BaMgSiO4 (barium magnesium orthosilicate) (P213) by r2SCAN, with faces that a learned potential relaxed and DFT didn't => E_f (5 nm NP, from slabs relaxed by MLIP, not DFT) -3.004 eV/atom
Sc27GeN24 (P3m1), face: (1 0 15) by r2SCAN, with faces that a learned potential relaxed and DFT didn't => E_f (5 nm NP, from slabs relaxed by MLIP, not DFT) -1.817 eV/atom
NaSn2As2 (R-3m), face: (0 0 1) by r2SCAN+rVV10, with faces that a learned potential relaxed and DFT didn't => E_f (5 nm NP, from slabs relaxed by MLIP, not DFT) -0.200 eV/atom
Na2CdGeO4 (I-42m), face: (0 0 1) by r2SCAN, with faces that a learned potential relaxed and DFT didn't => E_f (5 nm NP, from slabs relaxed by MLIP, not DFT) -1.635 eV/atom
Pr2O2Te (praseodymium oxytelluride) (I4/mmm) by r2SCAN, with faces that a learned potential relaxed and DFT didn't => E_f (5 nm NP, from slabs relaxed by MLIP, not DFT) -2.967 eV/atom
Pr2TeSe2 (Pnma) by r2SCAN, with faces that a learned potential relaxed and DFT didn't => E_f (5 nm NP, from slabs relaxed by MLIP, not DFT) -1.874 eV/atom
Ba3BeO3(O2) (Pma2) by PBEsol, with faces that a learned potential relaxed and DFT didn't => E_f (5 nm NP, from slabs relaxed by MLIP, not DFT) -2.293 eV/atom
Zn7In5N8 (P3m1), face: (1 1 0) by r2SCAN, with faces that a learned potential relaxed and DFT didn't => E_f (5 nm NP, from slabs relaxed by MLIP, not DFT) 0.099 eV/atom
Ba3Ti2O5Br2 (I4/mmm) by r2SCAN+rVV10, with faces that a learned potential relaxed and DFT didn't => E_f (5 nm NP, from slabs relaxed by MLIP, not DFT) -2.946 eV/atom
ZrFe4Al8 (I4/mmm), face: (0 0 1) by r2SCAN, with faces that a learned potential relaxed and DFT didn't => E_f (5 nm NP, from slabs relaxed by MLIP, not DFT) -0.152 eV/atom
YTaSb2O7 (C2221) by r2SCAN, with faces that a learned potential relaxed and DFT didn't => E_f (5 nm NP, from slabs relaxed by MLIP, not DFT) -2.380 eV/atom
KCa2PdSbO6 (C2/c) by r2SCAN+rVV10, with faces that a learned potential relaxed and DFT didn't => E_f (5 nm NP, from slabs relaxed by MLIP, not DFT) -2.009 eV/atom
Bi2MgO6 (magnesium bismuthate) (I4/m) by r2SCAN, with faces that a learned potential relaxed and DFT didn't => E_f (5 nm NP, from slabs relaxed by MLIP, not DFT) -1.202 eV/atom
HfMo2O8 (P63/m) by r2SCAN, with faces that a learned potential relaxed and DFT didn't => E_f (5 nm NP, from slabs relaxed by MLIP, not DFT) -2.436 eV/atom
PbS (P21/c) by r2SCAN+rVV10, with faces that a learned potential relaxed and DFT didn't => E_f (5 nm NP, from slabs relaxed by MLIP, not DFT) -0.556 eV/atom
Cs2LiCuTeSe (P4/nmm) by r2SCAN+rVV10, with faces that a learned potential relaxed and DFT didn't => E_f (5 nm NP, from slabs relaxed by MLIP, not DFT) -0.945 eV/atom
KSc2Sb2 (I4/mmm), face: (0 0 1) by r2SCAN+rVV10, with faces that a learned potential relaxed and DFT didn't => E_f (5 nm NP, from slabs relaxed by MLIP, not DFT) -0.656 eV/atom
AgCu4O5 (I4/m), face: (0 0 1) by r2SCAN+rVV10, with faces that a learned potential relaxed and DFT didn't => E_f (5 nm NP, from slabs relaxed by MLIP, not DFT) -0.476 eV/atom
Fe2Te (P63/mcm) by r2SCAN, with faces that a learned potential relaxed and DFT didn't => E_f (5 nm NP, from slabs relaxed by MLIP, not DFT) 0.092 eV/atom
Ba4La2Fe3GaO12F2 (Pmma) by r2SCAN+U, with faces that a learned potential relaxed and DFT didn't => E_f (5 nm NP, from slabs relaxed by MLIP, not DFT) -2.791 eV/atom
Na3LiSi3B9 (R-3m) by r2SCAN+rVV10, with faces that a learned potential relaxed and DFT didn't => E_f (5 nm NP, from slabs relaxed by MLIP, not DFT) -0.034 eV/atom
KPt2ZnGa2 (P4/nmm) by r2SCAN+rVV10, with faces that a learned potential relaxed and DFT didn't => E_f (5 nm NP, from slabs relaxed by MLIP, not DFT) -0.367 eV/atom
Ti12SiO4N12 (I-43m), face: (1 0 0) by r2SCAN, with faces that a learned potential relaxed and DFT didn't => E_f (5 nm NP, from slabs relaxed by MLIP, not DFT) -1.971 eV/atom
Fe4SnSe9 (P-1) by r2SCAN+rVV10, with faces that a learned potential relaxed and DFT didn't => E_f (5 nm NP, from slabs relaxed by MLIP, not DFT) -0.235 eV/atom
TiO2 (titanium dioxide) (I4/m) by r2SCAN, with faces that a learned potential relaxed and DFT didn't => E_f (5 nm NP, from slabs relaxed by MLIP, not DFT) -3.195 eV/atom
CsCuTe (P213) by r2SCAN+rVV10, with faces that a learned potential relaxed and DFT didn't => E_f (5 nm NP, from slabs relaxed by MLIP, not DFT) -0.591 eV/atom
La3In2Ga3O12 (Ia-3d) by r2SCAN, with faces that a learned potential relaxed and DFT didn't => E_f (5 nm NP, from slabs relaxed by MLIP, not DFT) -2.536 eV/atom
Zr6GeBiN2 (Pmmn) by PBEsol, with faces that a learned potential relaxed and DFT didn't => E_f (5 nm NP, from slabs relaxed by MLIP, not DFT) -0.925 eV/atom
orthorhombic calcium fluoride by r2SCAN+rVV10, with faces that a learned potential relaxed and DFT didn't => E_f (5 nm NP, from slabs relaxed by MLIP, not DFT) -4.195 eV/atom
Hf2Te (P63/mmc), face: (0 0 1) by r2SCAN, with faces that a learned potential relaxed and DFT didn't => E_f (5 nm NP, from slabs relaxed by MLIP, not DFT) -0.226 eV/atom
Hf4Zr5 (P63/mmc) by PBEsol, with faces that a learned potential relaxed and DFT didn't => E_f (5 nm NP, from slabs relaxed by MLIP, not DFT) 0.342 eV/atom
K2Y5Bi4Se2 (R-3m) by r2SCAN+rVV10, with faces that a learned potential relaxed and DFT didn't => E_f (5 nm NP, from slabs relaxed by MLIP, not DFT) -1.184 eV/atom